Computed values

compound; symmetry; case; method; result
NbWS2Se2; -; two-dimensional crystal, +1.5% in-plane biaxial strain; PBEsol; "mean nearest-neighbour (NN) spacing 2.471 angstrom; thickness excluding van der Waals radii 3.330 angstrom; d_min(Se–first shell) 2.547 angstrom; largest Se–ligand distance in the first coordination shell 2.574 angstrom"
NiCrO3; No. 146; -; PBE; formation energy -1.40 eV atom⁻¹
GeSi2O6; C222; +0.8% biaxial strain in the (001) plane; PET-MAD-S 1.6 (machine-learned potential); "strain energy 0.712 meV per atom; average in-plane stress (tensile positive) 0.983 GPa"
Sn3Ge3N8; No. 44; -; MACE-MPA-0+D3(BJ) (machine-learned potential); "modulus of rigidity (Hill average) 99.50 GPa; Hill-averaged Young's modulus 256.4 GPa; ν (Hill average) 0.289; H_V (empirical estimate) 15.02 GPa; v_L (polycrystal) 6.913 km s⁻¹; v_t (polycrystal) 3.768 km s⁻¹"